Task: estimate the rev-vdW-DF2 result for the dissociation of adsorbed SiH₄ into adsorbed SiH₃ and H on the Br-covered, Si-terminated Mo₃Si(110) surface (7.4 Br nm⁻²) (slab area 1.35 × 10⁻¹⁴ cm² per cell) (remark: this method missed its lab check on clean surfaces' barriers).
Answer: activation barrier relative to the adsorbed reactant 0.68 eV and apparent activation energy relative to the gas-phase reactant 0.50 eV

Task: estimate the RPBE//rev-vdW-DF2 result for the reaction C6H6* → cyclo[CCHCHCHCHCH]* + H* on Mo/Si-terminated tetragonal MoSi2(110) (remark: not checked against measurements).
Answer: ΔE_rxn (species adsorbed separately) 0.61 eV

Task: estimate the DD-RSH-CAM result for Co on Ga's site in beta-Ga2O3 (C2/m) (on the 4i site with 6 O neighbours at a mean 2.00 Å) (remark: this charge state isn't settled).
Answer: shortest Co–O separation, defect charge +1 1.90 Å, magnitude of the Co displacement from its lattice site for defect charge +1 0.12 Å, shortest Co–O separation, defect charge 0 1.93 Å, magnitude of the Co displacement from its lattice site for defect charge 0 0.02 Å, shortest Co–O separation, defect charge -1 2.02 Å and magnitude of the Co displacement from its lattice site for defect charge -1 0.01 Å

Q: What does RPBE on rescaled r²SCAN geometries give for a free-standing 2.93 nm thick (100) film of HfN (Fm-3m) (13 atomic layers) (remark: not checked against measurements)?
A: The per-atom excess energy E_exc vs. bulk (0 K) is 0.063 eV/atom and the energy relative to bulk, normalised to the nominal surface area (T = 0 K) is 1.26 J m⁻².

Task: estimate the r²SCAN+rVV10 result for the reaction Si-H + HCl → Si-Cl + H2 of one molecule with one Si-H bond in hydrogenated amorphous silicon (a-Si:H) containing 10% hydrogen (H₁₂Si₁₀₈ supercell) (average of 3 typical bonds) (remark: barely checked against measurements; a learned potential made the glass; probably about 0.2 eV too low, to judge by coupled cluster on molecules).
Answer: transition-state energy above the molecule's lowest state beside the bond 0.26 eV

Q: What does TASK give for Ga on Hf's site near the interface of amorphous HfO2 on amorphous In3GaZn2O8 (5.8 Å into the amorphous HfO2 from interface 1, at a site bonded to 6 O) (remark: one site in one model; involves a charge at which the stack's own anions bond to each other; the same calculation in HSE06 missed its lab check)?
A: The defect effective U parameter centered on charge state 0 is -0.51 eV.

Task: estimate the RPBE//rev-vdW-DF2 result for NH₂ on MeCp-covered Ir(211) (MeCp coverage 1.6 nm⁻²) (slab area 1.82 × 10⁻¹⁴ cm² per cell) (remark: the same calculation in rev-vdW-DF2 missed its lab check on clean surfaces; the clean surface's cell may differ in width).
Answer: change in adsorbate binding energy from the clean surface (positive = weakened, negative = strengthened) 0.21 eV

Q: What does HSE06 on r²SCAN geometries give for an O atom (of a hydroxyl; neighbours Zn at 1.99 Å (which has 5 O), In at 2.25 Å (6 O), In at 2.33 Å (5 O); H at 0.988 Å; 0.99 Å from the defect) at interstitial H (charge +1; as a hydroxyl; nearest metals Zn at 2.5 Å, In at 2.8 Å, In at 2.9 Å, In at 2.9 Å and In at 3.0 Å) in amorphous indium gallium zinc oxide with an atomic ratio of In:Ga:Zn = 10:1:1 (remark: such values missed their lab check; a learned potential made the glass)?
A: The ¹⁷O quadrupolar coupling constant C_Q is -6.02 MHz and the EFG tensor asymmetry is 0.09.

Q: What does HSE06 hybrid DFT give for polar o-ZrO₂ co-doped on the cation sublattice with Sc (6.25%) and W (3.12%) (zero stress, single Zr₂₉Sc₂WO₆₄ SQS, single domain, axis 1 ∥ long axis, axis 3 ∥ P (fluorite reference)) (remark: not checked against measurements)?
A: The elastic stiffness C44 is 87 GPa, the elastic stiffness C55 is 75 GPa and the elastic stiffness C66 is 116 GPa.

Task: estimate the LAK ΔSCF on r²SCAN geometries result for an In atom (neighbours O at 2.18, 2.20, 2.21, 2.26 and 2.47 Å; H at 1.78 Å; nearest metal Zn at 3.24 Å; 1.78 Å from the defect) at an O vacancy holding two H (charge 0; as two H on metals; the missing O was bonded to 1 In, 1 Ga and 1 Zn; nearest metals Zn at 2.1 Å, Ga at 2.2 Å, In at 2.6 Å, Ga at 2.8 Å and Zn at 3.1 Å) in amorphous In-Ga-Zn oxide (In:Ga:Zn = 1:4:1) (remark: not checked against measurements; a learned potential made the glass).
Answer: In 3d core-level binding energy shift relative to the In average in the defect-free film -0.24 eV

Task: estimate the DD-PBE0 on HSE06 geometries result for an interstitial hydrogen atom paired with a carbon-on-silicon antisite defect (Hᵢ–C_Si) in 3C-SiC (F4̄3m, No. 216) (3C polytype, charge 0, spin 1/2, about C3v symmetry, nucleus: C with 4 Si at 1.88 to 1.89 Å, 5.07 Å from the atom with the most spin).
Answer: isotropic ¹³C hyperfine coupling constant 8.37 MHz, b(¹³C) (where A∥ = a + 2b) 0.16 MHz and site spin magnetisation (Voronoi-cell integration) 0.002 electrons

Q: What does rev-vdW-DF2 give for the reaction Ta(CH3)2(NH)Cl2* → Ta(CH3)2Cl2* + NH* on N-terminated ε-TaN(10-11) (remark: this method puts whole depositions too far uphill)?
A: The ΔE_rxn (species adsorbed separately) is -0.50 eV.

Task: estimate the r2SCAN meta-GGA result for an O atom (bonded to 2 Ga and 1 Zn; 3.02 Å from the defect) at an O vacancy holding one H (charge +1; as H on metal; the missing O was bonded to 2 Ga and 1 Zn; nearest metals Ga at 1.8 Å, Zn at 2.2 Å, Ga at 2.9 Å, Zn at 3.1 Å and Zn at 3.2 Å) in amorphous In-Ga-Zn oxide (In:Ga:Zn = 1:1:2) (remark: such values missed their lab check; a learned potential made the glass; includes a lasting rearrangement of the glass).
Answer: ¹⁷O quadrupolar coupling constant C_Q 3.79 MHz and EFG tensor asymmetry 0.34

Q: What does DFT (PBEsol) give for the band of the antisymmetric deformation of CH3 bonded to Si (6 modes per cell) at the reacting site after the step O-H* + HfCl4 → O-HfCl3* + HCl on α-cristobalite SiO2(101) with 2.4 OSiMe3 and 2.4 OH per nm² (1.6 nm² cell) (remark: such values missed their lab check in r2SCAN+rVV10; one of several forms of this termination; the product may have lower forms)?
A: The intensity-weighted centroid of the harmonic frequencies is 1375 cm-1.

Q: What does PW6B95-D3(BJ)//ωB97X-D3(BJ) give for the gas-phase protolysis SiF2(OH)2 + H2O → SiF(OH)3 + HF (remark: the same calculation in ωB97M-V missed its lab check on activation energies)?
A: The enthalpic barrier at 298 K from infinitely separated reactants along the singlet reaction path is 83.9 kJ/mol.

Q: What does LAK on r²SCAN geometries give for an O atom (bonded to 1 Ga and 3 Zn; 2.98 Å from the defect) at an O vacancy holding two H (charge 0; as two H on metals; the missing O was bonded to 2 Ga and 1 Zn; nearest metals Zn at 1.7 Å, Ga at 2.3 Å, Ga at 2.3 Å, Zn at 3.4 Å and Ga at 3.4 Å) in amorphous gallium zinc oxide with an atomic Ga:Zn ratio of 1:2 (remark: such values missed their lab check; a learned potential made the glass)?
A: The ¹⁷O quadrupolar coupling constant C_Q is 2.48 MHz.

Task: estimate the LAK on r²SCAN geometries result for a Ga atom (neighbours O at 1.82, 1.85 and 1.91 Å; H at 1.60 Å; nearest metal In at 2.94 Å; 1.6 Å from the defect) at an O vacancy holding one H (charge 0; as H on metal; the missing O was bonded to 1 In and 2 Ga; nearest metals Ga at 2.0 Å, Ga at 2.3 Å, In at 2.4 Å, In at 2.7 Å and In at 3.5 Å) in amorphous indium gallium oxide with an atomic In:Ga ratio of 1:1 (remark: not checked against measurements; a learned potential made the glass; the isotropic part lacks core polarization; this form is never the stable one in HSE06).
Answer: isotropic component of the ⁶⁹Ga hyperfine coupling tensor 139 MHz, ⁶⁹Ga principal hyperfine coupling (smallest in magnitude) 131 MHz, intermediate-magnitude principal component of the gallium-69 hyperfine interaction 132 MHz and principal ⁶⁹Ga hyperfine coupling constant of largest magnitude 155 MHz

Task: estimate the BEEF-vdW on rev-vdW-DF2 geometries result for an ordered monolayer of the carboxylic acid C7H5F9O2 (R-COOH → RCOO* + ½ H2, R = 1H,1H,2H,2H-perfluorohexyl) on bare Cu(100) substrate (areal density 2.25 nm⁻², 1-molecule supercell) (remark: this kind of calculation missed its lab check; such changes were mostly too negative).
Answer: WF shift vs. uncoated substrate 0.11 eV

Q: What does PBEsol on HSE06 geometries give for the oxygen self-interstitial paired with the oxygen self-interstitial (Oᵢ–Oᵢ) in HfO₂ (Pca2₁, No. 29) (charge -1, spin 1/2, about C1 symmetry, nucleus: Hf with 8 O at 2.03 to 2.29 Å, 4.29 Å from the atom with the most spin) (remark: this charge is never the stable one; the electron may be partly the host's own; the isotropic part lacks core polarization)?
A: The Hf-177 isotropic HFCC is 6.31 MHz and the ¹⁷⁷Hf anisotropic hyperfine parameter b (A∥ = a + 2b) is 3.94 MHz.

Q: What does r2SCAN meta-GGA give for a Ga atom (bonded to 4 O; 3.72 Å from the defect) at interstitial H (charge -1; as a hydroxyl; nearest metals Zn at 2.3 Å, Zn at 2.4 Å, Ga at 2.6 Å, Zn at 2.6 Å and In at 3.0 Å) in amorphous In-Ga-Zn oxide (In:Ga:Zn = 1:3:6) (remark: such values missed their lab check; a learned potential made the glass; metals trap two of the electrons, and in HSE06 such forms are almost never as stable as charge +1; includes a lasting rearrangement of the glass; the sign means little, as η is near 1)?
A: The nuclear quadrupole coupling constant C_Q of ⁷¹Ga is -7.6 MHz and the EFG tensor asymmetry is 0.92.

Task: estimate the r2SCAN meta-GGA result for the polar Pca2₁ phase of ZrO₂ with 3.12 cat.% Zn and compensating vacancies on 1.56% of O sites ((111)-oriented film at 0% epitaxial strain, biaxial, one Zr₃₁ZnO₆₃ special quasirandom structure, uniform switching in which polar layers become spacers and vice versa) (remark: not checked against measurements).
Answer: switching barrier Eb 37.5 meV per formula unit, energy of the switched state referenced to the as-built state, dopants staying on the same sites 18.3 meV per formula unit and spontaneous polarization Ps (half the switched charge along c) 47.3 μC cm⁻²

Task: estimate the LC-ωPBE-D3(BJ)/SMD//B3LYP-D4 result for the Si-Si bond-breaking attack of HF₂⁻(aq) on the SiH₂(SiH₃)-SiH₃ cluster model of silicon (without additional explicit water molecules, etchant 1 mol L⁻¹, associative route) (remark: this method missed its lab check; the change with temperature is unreliable; with so few waters the barrier may be far off).
Answer: log10 of the reaction rate per bond in 1/s from the Eyring equation at 80 °C with 1 M etchant -2.1

Task: estimate the PBEsol ΔSCF on r²SCAN+rVV10 geometries result for a Cl atom (bonded to Si) of intact adsorbed Si(nPr)Cl3 on hydroxylated anatase TiO₂(001) surface (4.7 terminal OH/nm²) (at a coverage of 0.78/nm²) (remark: its lab check passed, but had no case like this; the real surface's full reconstruction is left out).
Answer: Cl 2p3/2 binding energy (referenced to the vacuum level of the adsorbate-free surface, calibrated to one measured line) 204.77 eV

Q: What does HSE06 on r²SCAN geometries give for an O atom (bonded to 3 Zn; 3.37 Å from the defect) at interstitial H (charge +1; as a hydroxyl; nearest metals Zn at 2.3 Å, Zn at 2.3 Å, Zn at 2.5 Å, Zn at 2.6 Å and Zn at 2.6 Å) in amorphous gallium zinc oxide with an atomic Ga:Zn ratio of 1:5 (remark: such values missed their lab check; a learned potential made the glass)?
A: The ¹⁷O quadrupolar coupling constant C_Q is 4.66 MHz.